Simulation summary

Within HSE, trigonal LiTaN2 in P-3m1, #164 is found to have a theoretical lowest direct bandgap of 2.96 eV. Within r²SCAN+U, monoclinic Ba2CoRuO6 in C2/m, #12 is found to have a density ρ of 6.60 g/cm³.